With PBEsol, we obtain for Cs2Sb2STe2Se (P1) a frequency of the highest optical mode at Γ in the computed cell of 331.4 1/cm.

Calculations on Mg3NSb (Pm-3m) (at 6 GPa) with PET-OMat-S (machine-learned potential) yield a cell volume per atom of 15.7 A^3/atom.

Calculations on ZnFr₄Sb₂ (R-3m) with r2SCAN yield a cell volume per atom of 55.7 A^3/atom.

Calculations on RuMnP₄ (P2/m) with r²SCAN+rVV10 (remark: doubtful: it includes the strain energy of another functional's geometry) yield a ΔHf of -0.55 eV atom⁻¹.

With PBEsol, we obtain for ordered Zn₀.₅Cd₀.₅Ge₀.₅Si₀.₅As₂ (I-4) an average DOS within approximately ±0.4 eV of the Fermi level of 0.156 states/eV per atom, a modulus of rigidity (Hill average) of 31.37 GPa, a Hill-averaged Young's modulus of 81.30 GPa, a frequency of the highest optical mode at Γ in the computed cell of 380.5 1/cm, a ΔH_mix relative to Zn₂GeSiAs₄ (I-42m) and Cd₂GeSiAs₄ (I-42m) of 5.323 meV atom⁻¹ and a Voigt-Reuss-Hill Poisson ratio ν_VRH of 0.296.

Calculations on Bi₂Pd₈PtNi (C2/m) (under an applied pressure of 1.5 GPa) with PET-MAD-S 1.6 (machine-learned potential) yield a cell volume per atom of 16.0 A^3/atom.

Calculations on Mg2ZnC3N6 (C2/m) (at 8 GPa) with r2SCAN (remark: without LO-TO splitting) yield a maximum zone-center phonon frequency (no LO-TO splitting) of 2172 1/cm.

With PBEsol, we obtain for BiCuRb₂ (Cmcm) a modulus of rigidity (Hill average) of 6.11 GPa, a Hill-averaged Young's modulus of 16.18 GPa, a Voigt-Reuss-Hill Poisson ratio ν_VRH of 0.323, a polycrystalline longitudinal elastic wave velocity vl of 2.158 km/s and a shear sound speed (polycrystalline) of 1.104 km/s.

With HSE06, we obtain for Ga₂RhMg₃ (Immm) (uniaxially strained by +1% along [100]) (remark: doubtful: it relaxed to a cell whose proportions differ from the given one's by over 8%) a theoretical band-gap energy of 0.00 eV.

Calculations on Cd₃Mg₃Se₂Te₄ (P3m1) with RS-DDH yield a theoretical min. direct gap of 1.962 eV.

Calculations on AgLa₂C (R-3m) with PBEsol yield a compression modulus of 56 GPa.

Calculations on RhNaSe₂ (R3m) with r2SCAN yield an average κL at 300 K of 5.135 W/mK, a lattice thermal conductivity perpendicular to the c axis at 300 K of 6.958 W/mK, a c-axis phonon thermal conductivity κph at T = 300 K of 1.489 W/mK and a Tr(κL)/3 at 300 K with zero isotopic mass variance of 5.198 W/mK.

Calculations on In2Al3AsSb4 (R3m) with PBEsol yield a frequency of the lowest Γ-point optical mode (negative values denote imaginary frequencies) of 27.66 1/cm.

Calculations on LaCaAuAg (F-43m) (on the lattice of SrCaAuAg) with r2SCAN yield an intrinsic resistivity at 300 K of 28.0 μΩ cm.

Calculations on Rh₂HfLa (P4/mmm) with HSE06 yield a ΔHf of -0.91 eV atom⁻¹.

Calculations on CuPt₃Ca₂ (R-3m) with PBEsol yield a ΔHf of -0.80 eV atom⁻¹.

Calculations on zirconium silicate (ZrSiO₄) (F-43m) with HSE06 yield a ρ_calc of 2.187 g/cm3, an average nearest-neighbor distance of 1.674 angstrom, a unit cell dimension a of 8.226 angstrom and an average Zr-site bond length (4 nearest neighbors) of 1.942 angstrom. In the lab, ZrSiO4 (zircon, I41/amd) shows a density of 4.7 g/cm³ (298 K).

Calculations on Ta2ZrMoC4 (Pmmm) with HSE06 (remark: doubtful: it includes the strain energy of another functional's geometry) yield a ΔHf of -0.60 eV atom⁻¹.

With MACE-MPA-0 (machine-learned potential), we obtain for Co6In2CN (Fm-3m) a cell volume per atom of 11.3 A^3/atom.

With SOGGA, we obtain for HfPtNiZn (F-43m) a ΔHf of -0.65 eV atom⁻¹.

With PET-OMat-S (machine-learned potential), we obtain for ordered Rb₀.₅K₁.₅NaAs (P3m1) (-3% strain along [11-20], no Poisson relaxation) a strain energy per atom of 3.156 meV atom⁻¹ and a tension-positive uniaxial stress of -1.005 GPa.

Calculations on Al₃Mo₂ (Fdd2) with PBEsol yield a Debye temperature from elastic constants of 478.9 K.

With PBEsol, we obtain for ZnInMg₂Sr (I4mm) a cell volume per atom of 25.3 A^3/atom.

Calculations on Ni₃Co₂Ti₃ (P-62m) with PET-OMat-S (machine-learned potential) yield a compression modulus of 164 GPa.

With rVV10, we obtain for NiSnSeS2 (C2/m) (remark: without LO-TO splitting) a maximum zone-center phonon frequency (no LO-TO splitting) of 356 1/cm.

With PBEsol, we obtain for CuK₄CsO₂Se (P4/mmm) a modulus of rigidity (Hill average) of 11.28 GPa, a Hill-averaged Young's modulus of 29.50 GPa, a C11 of 45.12 GPa, a C12 of 11.46 GPa and a C13 of 14.63 GPa.

With WC, we obtain for AlRu₃W₂ (P4/mmm) (at the lattice parameters of Ti₂Ru₃Al) a theoretical band-gap energy of 0.00 eV.

Calculations on ordered Mg₀.₅Zn₀.₅S (P-4m2) with RPA@r²SCAN yield a ΔHf of -1.42 eV atom⁻¹.

With MS2, we obtain for Ag₂BaTe₂ (P-3m1) a cell volume per atom of 30.3 A^3/atom.

With mBEEF, we obtain for ordered CaSnAs₀.₅P₀.₅ (P4mm) a ΔHf of -0.81 eV atom⁻¹.

Calculations on W₂TaTi (Pmmm) with r²SCAN+SOC yield a cell volume per atom of 16.4 A^3/atom.

Calculations on GaInZrSc (P4mm) with HSE06 yield an average DOS within approximately ±0.2 eV of the Fermi level of 0.660 states/eV per atom.